Calculated properties

AuCd-type MoIr by r2SCAN + spin-orbit coupling + Boltzmann transport (remark: the same calculation in r2SCAN missed its lab check; the phonons aren't converged) => phonon-limited electron mean free path at 295 K along the a axis, calculated as ρλ divided by the phonon-limited resistivity 5.20 nm, electron mean free path in the b direction at 295 K, as the ρλ product over the electron-phonon resistivity 5.00 nm, λc at 295 K, electron mean free path from (ρλ)_c/ρph,c 6.47 nm, a-axis electron mean free path at 295 K (current-weighted average) 6.43 nm, electron mean free path along [010], weighted by contribution to the current, at 295 K 5.94 nm, λe along c (current-weighted, T = 295 K) 7.05 nm